Computed values

## orthorhombic Ag$_{2}$MgGeS$_{4}$ in No. 40
hybrid DFT (HSE06) results
remark: doubtful: it includes the strain energy of another functional's geometry
energy relative to the I$\bar{4}$ ordering: 16.88 meV atom⁻¹

## triclinic WZrS$_{4}$ in No. 1
DFT-PBE results
energy relative to the I$\bar{4}$ ordering: -60.59 meV atom⁻¹

## orthorhombic MgGePb$_{2}$N$_{4}$ in No. 40
DFT (r2SCAN) results
remark: doubtful: it includes the strain energy of another functional's geometry
energy relative to the I$\bar{4}$ ordering: 29.04 meV atom⁻¹

## ZnIn2Se4 in Ama2
PBEsol+U results
remark: doubtful: it includes the strain energy of another functional's geometry
energy relative to the I$\bar{4}$ ordering: 11.34 meV atom⁻¹